Crystal; Space group; Method; Electron effective mass [m₀]
GaIn3P3Sb; R3m; r²SCAN-L; 0.05